formula	space group	system	functional	remark	result
AsS2	No. 5	2D form, 3L	optB88-vdW	-	calculated energy band gap 1.94 eV
SnCdPb2Se4	No. 10	neutral Sn-on-Cd antisite, 32-atom supercell, referenced to the pure elements	SevenNet-0 (machine-learned potential)	-	formation energy 0.11 eV
pyrochlore calcium pyrotantalate	-	Pt atom occupying a Ca lattice site, 1 out of 8	r2SCAN	-	total spin moment per cell 1.999 μB; maximum local spin moment 1.356 μB
La6AlCrO2	Fm-3m	-	PBEsol	doubtful: two programs disagree under PBEsol	DOS near EF (about ±0.4 eV) 0.907 states/eV per atom; Young's modulus (Voigt–Reuss–Hill average) 85.25 GPa; maximum local spin moment 3.655 μB; excess enthalpy over a mechanical mixture of Pm-3m La3AlO and Pm-3m La3CrO 14.85 meV atom⁻¹; isotropic Poisson ratio (VRH) 0.294; longitudinal acoustic velocity (polycrystalline average) 4.206 km/s